Computed values

At the r²SCAN+rVV10 level, Rb2InTe2 (P21/c) shows a V/N of 41.7 Å3/atom.

At the r2SCAN level, FeCoSi2 (P21) shows a D_calc of 6.63 g cm⁻³, a formation energy ΔEcp relative to the most competing phases of -12 meV atom⁻¹, an E_coh of 5.08 eV per atom and a total density of states (TDOS) at EF of 0.14 per eV per atom.

At the HSE06 level, CaBaSi (Pnma) shows a V/N of 33.1 Å3/atom.

At the r2SCAN level, TiV6Mo5 (Cmmm) shows a ΔHf of -0.10 eV per atom.

At the DD-RSH-CAM with spin-orbit coupling level, Ge₂TeS₂ (Cc) shows a calculated energy band gap of 2.23 eV.

At the HSE06 level, CaCdO2 (Pmma) shows a high-frequency relative permittivity of 3.60, a lowest optical phonon frequency ω_opt(Γ) of 50 cm^-1 and an ω_max(Γ) with LO–TO splitting of 547 cm^-1.

At the r2SCAN level, ThNF (R3̄m) shows a V/N of 15.7 Å3/atom.

At the r2SCAN level, AgPt₂Ca₂ (Immm) shows a ΔHf of -0.82 eV per atom.